DFT results

Q: What does DFT-LDA give for In6NP3Sb2 (P3m1, #156)?
A: The density of states within about 0.4 eV of the Fermi energy is 0.097 states/eV per atom.